Crystal  System  Functional  Remark  Result
a-SiCN:H with 39 at.% H (modeled as Si36N22C28H54)  reaction Si-CH3 + CH3OH → Si-OCH3 + CH4 of one molecule with one Si-CH3 bond, at one 1.86 Å bond picked for a low product, with the attacked Si bonded to 1 H, 2 N and 1 C, and the leaving C to 3 H and 1 Si at angles of 105°, 107° and 120° to the bond, before the molecule comes  r²SCAN+rVV10  the glass is a bond-switching model  Bader charge of the attacked Si 2.90 e; Bader charge of the leaving C -0.75 e
porous low-k organosilicate glass (SiCOH) with two methyl groups per three Si atoms (simulated as Si27C18O45H54)  reaction Si-O + H2 → Si-H + H-O of one molecule with one Si-O bond, at one 1.64 Å bond picked for a low transition state and for a low product, with the attacked Si bonded to 3 O and 1 C, and the leaving O to 2 Si at an angle of 128° to the bond, before the molecule comes  r²SCAN+rVV10  the glass is a bond-switching model  Bader charge of the attacked Si 3.14 e; Bader charge of the leaving O -1.64 e
hydrogenated amorphous silicon carbide (SiC:H) with 42% H (modelled as Si40C44H60)  reaction Si-C + NH3 → Si-NH2 + H-C of one molecule with one Si-C bond, at one 1.92 Å bond picked for a low transition state, with the attacked Si bonded to 1 H and 3 C, and the leaving C to 4 Si at angles of 82°, 110° and 130° to the bond, before the molecule comes  r²SCAN+rVV10  the glass is a bond-switching model  Bader charge of the attacked Si 2.71 e; Bader charge of the leaving C -2.68 e